{"compound": "rearranged fluorinated m-ZrO2(-111) with surface F, after 3.0 O/nm² are each replaced by 2 F", "system": "1.33 nm² cell", "method": "r2SCAN+rVV10", "remark": "a rebuilt layer, which a real surface needn't reach; from a provisional projection", "mean ICOHP of the intact back bonds to F before the modification (lifted surface Zr bonded to 3 F of the added atoms) [eV]": -3.48, "mean ICOHP of the intact back bonds to F after the modification (lifted surface Zr bonded to 3 F of the added atoms) [eV]": -3.63}